DFT results

[LAK on r²SCAN geometries] amorphous Ga2O3, Ga atom (neighbours O at 1.85, 1.86, 1.89 and 1.92 Å; nearest metal Ga at 2.80 Å; 3.62 Å from the defect) at interstitial H (charge +1; as a hydroxyl; nearest metals Ga at 2.3 Å, Ga at 2.3 Å, Ga at 2.5 Å, Ga at 2.5 Å and Ga at 3.1 Å) (remark: such values missed their lab check; a learned potential made the glass): ⁷¹Ga C_Q = -22.2 MHz, quadrupole asymmetry parameter η = 0.15
[HSE06 on r²SCAN geometries] InGaZnO4 (amorphous, low density, 5.24 g/cm³), Ga atom (bonded to 4 O; 2.87 Å from the defect) at interstitial H (charge +1; as a hydroxyl; nearest metals Ga at 2.4 Å, In at 2.6 Å, Zn at 2.7 Å, Ga at 2.9 Å and Zn at 3.4 Å) (remark: such values missed their lab check; a learned potential made the glass): ⁷¹Ga C_Q = -19.3 MHz
[LAK on r²SCAN geometries] amorphous Ga-Zn oxide (Ga:Zn = 2:1), Ga atom (bonded to 4 O; 2.36 Å from the defect) at interstitial H (charge -1; as a hydroxyl; nearest metals Ga at 2.4 Å, Ga at 2.6 Å, Ga at 2.8 Å, Ga at 2.9 Å and Ga at 3.1 Å) (remark: such values missed their lab check; a learned potential made the glass; metals trap two of the electrons): ⁷¹Ga C_Q = -13.3 MHz
[r2SCAN] amorphous In-Ga oxide (In:Ga = 1:5), Ga atom (bonded to 4 O; 3.87 Å from the defect) at interstitial H (charge -1; as H on metal; nearest metals Ga at 1.5 Å, In at 2.5 Å, Ga at 2.8 Å, Ga at 2.9 Å and Ga at 3.2 Å) (remark: such values missed their lab check; a learned potential made the glass; usually not the lowest form at this charge): ⁷¹Ga C_Q = -24.0 MHz, quadrupole asymmetry parameter η = 0.53
[HSE06 on r²SCAN geometries] a-InGaZnO (In:Ga:Zn = 2:3:1), Ga atom (bonded to 4 O; 3.45 Å from the defect) at interstitial H (charge -1; as a hydroxyl; nearest metals Ga at 2.4 Å, Ga at 2.5 Å, In at 2.6 Å, Ga at 2.7 Å and In at 2.9 Å) (remark: such values missed their lab check; a learned potential made the glass; it may ionize in a larger cell; metals trap two of the electrons, and in HSE06 such forms are almost never as stable as charge +1): ⁷¹Ga C_Q = -10.7 MHz
[r2SCAN] amorphous gallium-zinc oxide (5:1 Ga:Zn), Ga atom (bonded to 5 O; to 4 O without the defect; 2.33 Å from the defect) at an O vacancy holding one H (charge +1; as H on metal; the missing O was bonded to 3 Ga; nearest metals Ga at 1.6 Å, Ga at 1.9 Å, Ga at 2.3 Å, Ga at 3.2 Å and Ga at 3.6 Å) (remark: such values missed their lab check; a learned potential made the glass; includes a lasting rearrangement of the glass): ⁷¹Ga C_Q = 20.1 MHz, quadrupole asymmetry parameter η = 0.66
[LAK on r²SCAN geometries] a-InGaZnO (In:Ga:Zn = 1:1:2), Ga atom (bonded to 4 O; 3.73 Å from the defect) (the higher in coupling of 2 such) at an O vacancy with one H 4.8 Å away (charge -1; as H on metal; the missing O was bonded to 1 In and 2 Zn; the metals nearest to the vacant site are In at 1.4 Å, Zn at 2.0 Å, Zn at 2.5 Å, Zn at 3.1 Å and Zn at 3.3 Å) (remark: such values missed their lab check; a learned potential made the glass; metals trap two of the electrons, and in HSE06 such forms are almost never as stable as charge +1; the sign means little, as η is near 1): ⁷¹Ga C_Q = 11.5 MHz
[r2SCAN] amorphous In-Ga oxide (In:Ga = 1:2), Ga atom (bonded to 4 O; to 5 O without the defect; 2.33 Å from the defect) at an O vacancy with two H 3.5 and 4.1 Å away (charge 0; as two H on metals; the missing O was bonded to 1 In and 2 Ga; the metals nearest to the vacant site are Ga at 2.0 Å, In at 2.0 Å, Ga at 2.3 Å, In at 3.0 Å and In at 3.5 Å) (remark: such values missed their lab check; a learned potential made the glass): ⁷¹Ga C_Q = 27.3 MHz, quadrupole asymmetry parameter η = 0.34
[r2SCAN] amorphous indium-gallium oxide (1:1 In:Ga), Ga atom (bonded to 5 O; 3.93 Å from the defect) at an O vacancy holding two H (charge 0; as two H on metals; the missing O was bonded to 2 In and 1 Ga; nearest metals Ga at 1.7 Å, In at 2.2 Å, In at 2.2 Å, In at 3.6 Å and Ga at 3.7 Å) (remark: such values missed their lab check; a learned potential made the glass): ⁷¹Ga C_Q = 20.1 MHz, quadrupole asymmetry parameter η = 0.76
[HSE06 on r²SCAN geometries] amorphous Ga-Zn oxide (Ga:Zn = 1:1), Ga atom (bonded to 4 O; 3.97 Å from the defect) at interstitial H (charge -1; as a hydroxyl; nearest metals Zn at 2.2 Å, Ga at 2.5 Å, Zn at 2.5 Å, Zn at 2.7 Å and Ga at 3.0 Å) (remark: such values missed their lab check; a learned potential made the glass; metals trap two of the electrons; the sign means little, as η is near 1): ⁷¹Ga C_Q = -17.4 MHz
[r2SCAN] a-InGaZnO (In:Ga:Zn = 2:1:1), Ga atom (bonded to 5 O; 3.46 Å from the defect) at interstitial H (charge +1; as a hydroxyl; nearest metals Ga at 2.4 Å, Ga at 2.6 Å, Ga at 2.8 Å, In at 3.1 Å and Zn at 3.1 Å) (remark: such values missed their lab check; a learned potential made the glass): ⁷¹Ga C_Q = 20.7 MHz, quadrupole asymmetry parameter η = 0.62
[HSE06 on r²SCAN geometries] a-InGaZnO (In:Ga:Zn = 1:4:1), Ga atom (bonded to 5 O at 1.83 to 2.17 Å) (the higher in coupling of 2 such), pristine structure from quench run 7 (remark: such values missed their lab check; a learned potential made the glass): ⁷¹Ga C_Q = 22.2 MHz
[r2SCAN] a-InGaZnO (In:Ga:Zn = 3:1:1), Ga atom (with a share of the trapped electrons; neighbours O at 1.87, 1.94 and 2.11 Å; nearest metal Zn at 2.33 Å; 1.09 Å from the defect) at an O vacancy with one H 3.9 Å away (charge -1; as H on metal; the missing O was bonded to 2 In and 1 Zn; the metals nearest to the vacant site are Ga at 1.1 Å, Zn at 1.8 Å, Zn at 2.0 Å, In at 3.3 Å and Zn at 3.4 Å) (remark: such values missed their lab check; a learned potential made the glass; it may ionize in a larger cell; metals trap two of the electrons, and in HSE06 such forms are almost never as stable as charge +1; the sign means little, as η is near 1): ⁷¹Ga C_Q = 35.6 MHz, quadrupole asymmetry parameter η = 0.95
[LAK on r²SCAN geometries] a-InGaZnO (In:Ga:Zn = 1:3:2), Ga atom (bonded to 4 O; 2.95 Å from the defect) at an O vacancy (charge +2; the missing O was bonded to 2 Ga and 1 Zn; nearest metals Ga at 2.0 Å, Zn at 2.2 Å, Ga at 2.2 Å, Ga at 2.9 Å and Ga at 2.9 Å) (remark: such values missed their lab check; a learned potential made the glass): ⁷¹Ga C_Q = 23.1 MHz
[HSE06 on r²SCAN geometries] amorphous indium-gallium oxide (2:1 In:Ga), Ga atom (bonded to 4 O at 1.81 to 1.95 Å), pristine structure from quench run 3 (remark: such values missed their lab check; a learned potential made the glass): ⁷¹Ga C_Q = -11.1 MHz
[r2SCAN] amorphous In-Ga-Zn oxide (In:Ga:Zn = 1:2:1), Ga atom (bonded to 4 O at 1.82 to 1.91 Å), defect-free, quenched sample 8 (remark: such values missed their lab check; a learned potential made the glass; the sign means little, as η is near 1): ⁷¹Ga C_Q = -9.9 MHz, quadrupole asymmetry parameter η = 0.92